Calculated properties

r2SCAN+rVV10 gives Ir-site Pt (PtIr) in Mo2Ir3Rh3 (P-6m2) (1 in 9) a substitutional energy of 0.20 eV.
HSE06 hybrid DFT gives Al-site Zn (ZnAl) (4-fold site) in Y2Cu4GaAl3 (C222) (1 in 9) a substitutional energy of 0.50 eV.
r2SCAN meta-GGA predicts that Hf-site Bi (BiHf) (site 3 of 3) in Hf5N2 (P-1) (1 in 20) has a substitutional energy of 3.71 eV.
BLYP predicts that Pb substituting for Ir in RhIrB2O6 (R-3) (1 in 4) (remark: doubtful: it includes the strain energy of another functional's geometry) has a substitutional energy of -0.08 eV.
r2SCAN meta-GGA predicts that Sn-site Mn (MnSn) in Sc3SnO (C2/m) (1 in 6) (remark: doubtful) has a substitutional energy of 0.95 eV.
mBEEF gives Hg-site Ga (GaHg) in Li2HgBr4 (P-42m) (1 in 4) (remark: doubtful: it includes the strain energy of another functional's geometry) a substitutional energy of 0.07 eV.
GGA-PBEsol predicts that Ge-site Pb (PbGe) in Sc2GeSe4 (I41/amd) (1 in 4) has a substitutional energy of -0.36 eV.
DFT-LDA gives P substituting for C (next to 3 Ta and 3 W) in TaWMo2C4 (P3m1) (1 in 16) (remark: doubtful: it includes the strain energy of another functional's geometry) a substitutional energy of 0.50 eV.
r2SCAN+rVV10 gives O-site C (CO) in alpha-SnO (1 in 16) a substitutional energy of 6.18 eV.
MACE-MPA-0+D3(BJ) (machine-learned potential) gives Zn-site W (WZn) in chalcopyrite ZnSnAs2 (1 in 8) a substitutional energy of 2.80 eV.
r2SCAN meta-GGA predicts that Cr-site Co (CoCr) in Tl2Cr2PbO8 (R-3m) (1 in 4) has a substitutional energy of 6.13 eV.
r2SCAN meta-GGA gives Li-site Mn (MnLi) in KLi2As (Pmmn) (1 in 32) a substitutional energy of 1.45 eV.
GGA-PBEsol predicts that I substituting for Te (site 3 of 6) in CdZn3STe3 (Pm) (1 in 12) has a substitutional energy of 0.79 eV.
rev-vdW-DF2 predicts that Al substituting for Mg (next to 6 Mg and 8 Zn) in Mg5PtZn4 (P4/mmm) (1 in 20) (remark: doubtful: it includes the strain energy of another functional's geometry) has a substitutional energy of 0.26 eV.
HSE06 hybrid DFT gives Tl-site Pb (PbTl) in AgCuTl2Cl6 (I4/mmm) (1 in 8) (remark: doubtful: it includes the strain energy of another functional's geometry) a substitutional energy of -0.87 eV.
GGA-PBEsol predicts that Ru-site Ti (TiRu) in B20 RuSi (1 in 16) (remark: doubtful) has a substitutional energy of -0.09 eV.
r2SCAN meta-GGA gives Al substituting for Ga in Zr4ZnGa (I422) (1 in 4) a substitutional energy of 0.44 eV.
r2SCAN+rVV10 gives Co-site Ni (NiCo) in W2IrCo (P4/mmm) (1 in 8) a substitutional energy of -0.25 eV.
PET-MAD-S 1.6 (machine-learned potential) predicts that N-site As (AsN) in NH4At (P-43m) (1 in 8) has a substitutional energy of 3.50 eV.
PET-OMat-S (machine-learned potential) gives Au substituting for Nb in A15 Nb3Al (Pm-3n) (1 in 24) a substitutional energy of -0.28 eV.
r2SCAN-L predicts that Al-site Ge (GeAl) (next to 6 Al, 3 Mo and 3 Nb) in NbMo3Al2C2 (P3m1) (1 in 8) (remark: doubtful: it includes the strain energy of another functional's geometry) has a substitutional energy of 0.63 eV.
optPBE-vdW predicts that Se-site Bi (BiSe) in TlAuSe (C2/m) (1 in 12) (remark: doubtful: it includes the strain energy of another functional's geometry) has a substitutional energy of 1.33 eV.
SevenNet-l3i5 (machine-learned potential) predicts that P substituting for S in TiS2 (I41/amd) (1 in 32) has a substitutional energy of 1.80 eV.
SOGGA predicts that O-site N (NO) in Nb2O2F3 (C2/c) (1 in 8) (remark: doubtful: it includes the strain energy of another functional's geometry) has a substitutional energy of 2.39 eV.
r2SCAN meta-GGA gives Ga-site In (InGa) in LaPd4Ga (Cmmm) (1 in 6) a substitutional energy of 0.46 eV.
HSE06 hybrid DFT gives Na substituting for Ca (site 3 of 3) in Ca5ZnO6 (C2/m) (1 in 20) (remark: doubtful: it includes the strain energy of another functional's geometry) a substitutional energy of 5.42 eV.
HSE06 hybrid DFT predicts that In-site Na (NaIn) in Bi2Te3-type In2Te3 (1 in 14) (remark: doubtful: it includes the strain energy of another functional's geometry) has a substitutional energy of 0.13 eV.
r2SCAN+rVV10 predicts that vanadium-site Cr (Cr_V) in Zr2TiVC4 (R3m) (1 in 4) has a substitutional energy of 1.21 eV.
HSE06 hybrid DFT predicts that Si-site As (AsSi) (13-fold site) in Zr5Si4 (P63/mcm) (1 in 16) has a substitutional energy of -0.89 eV.
optB88-vdW gives Ba-site Ca (CaBa) in Ba2N2At (P-1) (1 in 12) (remark: doubtful: it includes the strain energy of another functional's geometry) a substitutional energy of 0.45 eV.
HSE06 hybrid DFT predicts that Al substituting for Si in Ti5Si2Bi (Fmmm) (1 in 8) has a substitutional energy of 1.60 eV.
PET-OMAD-S (machine-learned potential) gives Au-site Hg (HgAu) (10-fold site) in PdAu6 (P4/mmm) (1 in 24) a substitutional energy of -0.27 eV.